Simulation summary

monoclinic ordered Ge0.3125Si0.6875 (space group Cm), neutral Ge-site vacancy (VGe) (site 2 of 5), Ge-rich case, periodic cell with 32 atoms / r2SCAN meta-GGA / formation energy E_f 3.60 eV
LaTa6Sn6 (space group P6/mmm), neutral Ta vacancy, 26-atom cell, from the pure elements / BLYP (remark: doubtful: it includes the strain energy of another functional's geometry) / formation energy E_f 1.13 eV
orthorhombic ordered Sn0.25Ge0.375Si0.375 (space group Amm2), neutral H interstitial defect (H_i), 32-atom supercell, elemental reference states / MACE-MPA-0 (machine-learned potential) / formation energy E_f 0.74 eV
trigonal Sr6RhGa2 (space group P31m), neutral Ga-site vacancy (VGa), 27-atom supercell, elemental reference states / DFT (PBEsol) / formation energy E_f 1.06 eV